Task: estimate the MS-PBEl result for C₂₄H₁₆F₄I₂N₂ (No. 2) (uniaxially strained by +2.4% along [010]) (remark: doubtful).
Answer: average electron effective mass 6.19 m_0

Task: estimate the DFT-r2SCAN result for BaCuPO₄ (No. 82).
Answer: average electron effective mass 0.53 m_0

Q: What does DFT-HSE06 give for SrLa₂SnO₆ (No. 146) ((0001) biaxial strain, ε = -1%)?
A: The average electron effective mass is 0.50 m_0.

Q: What does BLYP give for hexagonal lanthanum oxide (No. 164) (uniaxially strained by +2% along [11-20]) (remark: doubtful)?
A: The average electron effective mass is 1.45 m_0.